First-principles data

Q: What does Meep, on r2SCAN give for HfZn [#221]?
A: The wire-grid polarizer extinction ratio at 365 nm is 26.5 dB and the transmission of the wire grid at 365 nm is 66 %.